{"formula": "C13H9CoNO5", "sg": "Imma", "xc": "r2SCAN+rVV10", "electron density of states mass [m_e]": 11, "effective density of conduction states at 300 K [per cm³]": 8.6e+20, "distance to the next conduction band of its spin [eV]": 0.01, "hole mass [m_e]": 11, "hole density of states mass [m_e]": 7.1, "effective density of valence states at 300 K [per cm³]": 4.8e+20}
{"formula": "TiFePd4", "sg": "Cmmm", "xc": "r²SCAN", "magnetisation [T]": 0.41, "spin polarisation at Fermi level [%]": -40}
{"formula": "Y2Ru2Ga", "sg": "Immm", "xc": "r²SCAN", "electrons per atom (filled shells, Ga 4p)": 2.2, "band centre from the Fermi level (filled shells, Ga 4p) [eV]": -2.76}
{"formula": "Sr3USc2P6", "sg": "C2/m", "xc": "r²SCAN", "electron density of states mass [m_e]": 7.1, "effective density of conduction states at 300 K [per cm³]": 4.7e+20, "distance to the next conduction band [eV]": 0.09, "hole mass [m_e]": 1.5, "hole density of states mass [m_e]": 3.9, "effective density of valence states at 300 K [per cm³]": 2e+20}